DFT results

With r2SCAN, we obtain for Ti6Cd2Cu in Fmmm (+1.5% uniaxial strain along [010]) a frequency of the lowest Γ-point optical mode (negative values denote imaginary frequencies) of 85.69 cm⁻¹. With PBEsol, we obtain for zinc gallium tin nitride (ZnGa$_{2}$SnN$_{4}$) in I$\bar{4}$ a directional harmonic mean hole mass ⟨1/m$_{h}$*⟩⁻¹ of 0.233 m0, a Hill shear modulus of 84.56 GPa, a Young's modulus E in the Hill approximation of 217.4 GPa, an elastic constant C$_{11}$ of 235.0 GPa and an elastic constant C$_{12}$ of 138.6 GPa. With TM, we obtain for ordered Li$_{0.5}$Na$_{0.5}$AlS$_{2}$ in I$\bar{4}$ a theoretical E$_{g}$ of 3.79 eV. Calculations on Hg2SiSeS3 in P1 with PBEsol yield a bulk modulus B of 36 GPa.